reaction Ru(C6H6)(chd)* → Ru(cyclo[CH2CHCHCHCHCH])(C6H6)* + H* on Ru(0001) precovered with 1.3 chd per nm², 1.59 nm² cell, chd: 1,3-cyclohexadiene / rev-vdW-DF2 (remark: the search may have missed a lower arrangement of the layer) / length of the breaking C-H bond in the transition state: 1.57 angstrom / modulus of the imaginary harmonic frequency of the transition structure on a rigid slab: 877 cm-1 / transition-state net Bader charge of the adsorbate: -0.15 e / ΔZPE‡ (forward): -0.13 eV
surface reaction cyclo[CH2CH2CH2CH2CHCH](ads) → cyclo[CH2CH2CH2CHCHCH](ads) + H(ads) on Mo(110) / rev-vdW-DF2 / length of the breaking C-H bond in the transition state: 1.55 angstrom / modulus of the imaginary harmonic frequency of the transition structure on a rigid slab: 923 cm-1 / transition-state net Bader charge of the adsorbate: -0.89 e / ΔZPE‡ (forward): -0.14 eV